| Compound | Symmetry | Case | Method | Result |
|---|---|---|---|---|
| BONH2 | P212121 | - | r2SCAN | shear modulus 82 GPa; Young's modulus 192 GPa |
| rhombohedral perovskite KNbO3 | - | - | HSE06 | theoretical band gap 3.56 eV |
| orthorhombic Ba5 Pd4 S2 | Immm, orthorhombic | (010) face | PBEsol | surface energy 0.28 J/m² |
| tetragonal B1 Cu3 Se4 | I-42m, tetragonal | - | r2SCAN | resistivity at 300 K of a square wire 8 nm wide in r2SCAN, with any correction for spin-orbit coupling 51.6 μΩ cm; Drude lifetime of the electrons at 300 K in r2SCAN, with any correction for spin-orbit coupling 15.7 fs; phonon-limited resistivity at 77 K by Ziman's formula 5.37 μΩ cm; plasma energy in r2SCAN, with any correction for spin-orbit coupling 3.10 eV; rise of the phonon-limited resistivity with temperature at 300 K in r2SCAN, with any correction for spin-orbit coupling 0.374 % per K; ratio of the highest to the lowest resistivity by direction in r2SCAN, with any correction for spin-orbit coupling 1.31 |